Simulation summary

r2SCAN gives Sr₂InTaO₆ (space group No. 14) a net magnetization of 0.00 μB/atom.
r2SCAN gives CaLaIr₂P (space group No. 5) a net magnetization of 0.00 μB/atom.